Formula & Case & Theory & Remark & Result \\
\hline
aqueous SiH$_2$(GeH$_3$)-GeH$_3$ + HF$_2$⁻ reaction (Si–Ge cleavage, SiGe cluster model) & +1 explicit H2O, [etchant] = 1 M, associative route & ωB97M-V/SMD//B3LYP-D4 & this method missed its lab check; with so few waters the separated reactants lie too high, so the etchant seems too reactive & Gibbs energy change ΔG for forming the prereaction complex from the separated reactants at 25 °C 31.2 kJ/mol; relative Gibbs energy of TS1 (Si-F formation, 25 °C, separated reactants taken as zero) 68.6 kJ/mol; free energy ΔG of the reaction intermediate referenced to infinitely separated reactants (adduct, 25 °C) 53.9 kJ/mol; relative Gibbs energy of TS2 at 25 °C (Si-Ge cleavage and 2 H transfers, separated reactants set to zero) 96.7 kJ/mol; relative free energy of the product complex (PC) at 25 °C, with the sum of the isolated reactants set to zero -57.3 kJ/mol \\
aqueous oxidation of the Si-H bond of an edge Si(OH)-H group on an H-capped ten-atom silicon cage modelling the Si(100) face, by H$_2$O$_2$ with HF & +3 explicit H2O, [preassociated etchant] = 1 M, stepwise oxidation & r²SCAN-D4/SMD//B3LYP-D4 & this method missed its lab check & Gibbs energy change ΔG for forming the prereaction complex from the separated reactants at 25 °C 19.6 kJ/mol; ΔG(separated reactants → TS1) for Si-O formation with 2 H transfers at 25 °C 63.7 kJ/mol; free energy ΔG of the reaction intermediate referenced to infinitely separated reactants (adduct, 25 °C) 58.8 kJ/mol; free energy of the second transition state with respect to the isolated reactants, H–O bond making, Si–H bond breaking, O–O bond breaking and 2 H transfers, 25 °C 61.8 kJ/mol; relative free energy of the product complex (PC) at 25 °C, with the sum of the isolated reactants set to zero -425.0 kJ/mol \\
oxidation of the Si-H linkage of cluster SiH$_2$(NH$_2$)-H (H-rich nitride/polysilazane model) by H$_2$O$_2$ in H2O & explicit solvation by 3 extra waters, 1 molar etchant, oxidation in more than one elementary step & ωB97M-V/C-PCM//B3LYP-D4 & this method missed its lab check & Gibbs energy change ΔG for forming the prereaction complex from the separated reactants at 25 °C 21.1 kJ/mol; free energy ΔG of the reaction intermediate referenced to infinitely separated reactants (adduct, 25 °C) -23.5 kJ/mol; relative free energy of the product complex (PC) at 25 °C, with the sum of the isolated reactants set to zero -448.1 kJ/mol \\
aqueous AlF$_2$(H$_2$O)-OAl(OH)$_2$(H$_2$O) + OH⁻ reaction (Al–O cleavage, Al$_2$O$_3$ cluster model) & 3 extra explicit H2O, [etchant] = 1 M, hydrolysis pathway & ωB97M-V/SMD//B3LYP-D4 & this method missed its lab check; includes the metal's uptake of water; the metal may hold too few waters; forms with a further bridge, which can be much lower, were left out & Gibbs energy change ΔG for forming the prereaction complex from the separated reactants at 25 °C -65.0 kJ/mol \\
hydrolysis of the Si–Ge bond in the SiGe cluster model Si(GeH$_3$)(OH)$_2$-GeH$_3$ by H2O in aqueous solution & 1 further explicit water, in pure water, direct path with no adduct & ωB97M-V/C-PCM//B3LYP-D4 & this method missed its lab check & Gibbs energy change ΔG for forming the prereaction complex from the separated reactants at 25 °C 9.8 kJ/mol; ΔG$_{TS1}$ vs. isolated reactants (Si-O forms, Si-Ge breaks, H transfer, 25 °C) 93.7 kJ/mol; ΔG(separated reactants → intermediate) at 25 °C, with the bond cleaved and a new substituent on the central atom 90.9 kJ/mol; Gibbs free energy of the second transition state (H transfer) relative to the separated reactants at 25 °C 92.6 kJ/mol; relative free energy of the product complex (PC) at 25 °C, with the sum of the isolated reactants set to zero -76.3 kJ/mol \\
aqueous GaF$_2$(H$_2$O)-NHGa(OH)$_2$(H$_2$O) + OH⁻ reaction (Ga–N cleavage, GaN cluster model) & 3 extra explicit H2O, [etchant] = 1 M, hydrolysis pathway & LC-ωPBE-D3(BJ)/SMD//B3LYP-D4 & this method missed its lab check; includes the metal's uptake of water; the metal may hold too few waters; forms with a further bridge, which can be much lower, were left out & Gibbs energy change ΔG for forming the prereaction complex from the separated reactants at 25 °C -47.9 kJ/mol; G(TS) − ΣG(isolated reactants) for Ga–N bond cleavage at 25 °C 5.2 kJ/mol; relative free energy of the product complex (PC) at 25 °C, with the sum of the isolated reactants set to zero -62.8 kJ/mol \\
aqueous cleavage of the Si-Si bond of SiH(OH)-SiH2 in the ring SiH(OH)(SiH2)5 (a cluster model of amorphous silicon) by HF & associative pathway, 3 additional explicit waters, etchant concentration 1 mol/L & r²SCAN-D4/SMD//B3LYP-D4 & this method missed its lab check & Gibbs energy change ΔG for forming the prereaction complex from the separated reactants at 25 °C 14.0 kJ/mol; ΔG(separated reactants → TS1) for Si-F formation with 2 H transfers at 25 °C 49.6 kJ/mol; G(first intermediate, adduct) − G(separated reactants) at 25 °C 47.7 kJ/mol; free energy of the second transition state (Si–Si bond breaking) with respect to the isolated reactants at 25 °C 78.6 kJ/mol; ΔG(separated reactants → Int2) at 25 °C, with the bond cleaved and a new substituent on the central atom 57.4 kJ/mol; Gibbs free energy change at 25 °C from the separated reactants to the third transition state (2 H transfers) 51.2 kJ/mol \\
breaking of the Ge-O bond in a cluster model of SiGe oxide, Ge(OH)$_3$-OSiH$_3$, on reaction with H$_3$PO$_4$ in the aqueous phase & no explicit water beyond the model, etchant concentration 1 mol·L⁻¹, associative mechanism & ωB97M-V/SMD//B3LYP-D4 & this method missed its lab check & Gibbs energy change ΔG for forming the prereaction complex from the separated reactants at 25 °C 14.4 kJ/mol; G(TS1) − G(separated reactants) for Ge–O bond formation with H transfer at 25 °C 44.2 kJ/mol; free energy ΔG of the reaction intermediate referenced to infinitely separated reactants (adduct, 25 °C) 29.5 kJ/mol; Gibbs free energy change ΔG on going from the separated reactants to the second TS (Ge–O scission) at 25 °C 36.1 kJ/mol; relative free energy of the product complex (PC) at 25 °C, with the sum of the isolated reactants set to zero 19.2 kJ/mol \\
aqueous Si(OSiH$_3$)F$_2$-OSiH$_3$ + OH⁻ reaction (Si–O cleavage, SiO$_2$ cluster model) & associative pathway, 6 additional explicit waters, etchant concentration 1 mol/L & PBE0-D3(BJ)/SMD//B3LYP-D4 & this method missed its lab check & Gibbs energy change ΔG for forming the prereaction complex from the separated reactants at 25 °C 35.7 kJ/mol; G(TS1) − G(separated reactants) for Si–O bond formation with H transfer at 25 °C 44.2 kJ/mol; G(first intermediate, adduct) − G(separated reactants) at 25 °C -44.1 kJ/mol; ΔG of TS2 vs. separated reactants (Si–O formation, 25 °C) 3.3 kJ/mol; relative Gibbs energy of the adduct INT2 (25 °C, separated reactants as zero) -4.9 kJ/mol; Gibbs free energy change at 25 °C from the separated reactants to the third transition state (2 H transfers) 21.7 kJ/mol \\
SiH$_3$-SiH$_3$/OH⁻ etch reaction (silicon cluster model, Si-Si bond breaking, aqueous) & associative pathway, 6 additional explicit waters, etchant concentration 1 mol/L & r²SCAN-D4/SMD//B3LYP-D4 & this method missed its lab check & Gibbs energy change ΔG for forming the prereaction complex from the separated reactants at 25 °C 27.0 kJ/mol; G(TS1) − G(separated reactants) for Si–O bond formation with H transfer at 25 °C 50.8 kJ/mol; G(first intermediate, adduct) − G(separated reactants) at 25 °C 43.4 kJ/mol; free energy of the second transition state (Si–Si bond breaking) with respect to the isolated reactants at 25 °C 53.1 kJ/mol; ΔG(separated reactants → Int2) at 25 °C, with the bond cleaved and a new substituent on the central atom 32.0 kJ/mol; G(TS3, H transfer) − G(isolated reactants) at 25 °C 23.9 kJ/mol \\
aqueous-phase reaction of H2O with SiH$_2$(SiH$_3$)-SiH$_3$ (Si cluster model) that breaks the Si-Si bond & direct pathway with no adduct intermediate, in pure water, 6 extra water molecules treated explicitly & r²SCAN-D4/SMD//B3LYP-D4 & this method missed its lab check & Gibbs energy change ΔG for forming the prereaction complex from the separated reactants at 25 °C 23.6 kJ/mol; free energy of transition state TS1 above the separated reactants, Si-O formation, Si-Si breaking and transfer of 2 H, 25 °C 115.3 kJ/mol; ΔG(separated reactants → intermediate) at 25 °C, with the bond cleaved and a new substituent on the central atom 102.8 kJ/mol; relative free energy of the product complex (PC) at 25 °C, with the sum of the isolated reactants set to zero -33.7 kJ/mol \\
Si–H oxidation in SiH(SiH$_3$)$_2$–H (Si cluster model) by H$_2$O$_2$(aq) & explicit solvation by 6 extra waters, 1 molar etchant, oxidation in more than one elementary step & PBE0-D3(BJ)/SMD//B3LYP-D4 & this method missed its lab check & Gibbs energy change ΔG for forming the prereaction complex from the separated reactants at 25 °C 28.9 kJ/mol; relative Gibbs energy of TS1 (Si-O formation, 25 °C, separated reactants taken as zero) 104.0 kJ/mol; free energy ΔG of the reaction intermediate referenced to infinitely separated reactants (adduct, 25 °C) 91.3 kJ/mol; ΔG(TS2) vs. separated reactants (O–H formation, Si–H and O–O scission, H transfer, 25 °C) 132.2 kJ/mol; relative free energy of the product complex (PC) at 25 °C, with the sum of the isolated reactants set to zero -378.1 kJ/mol \\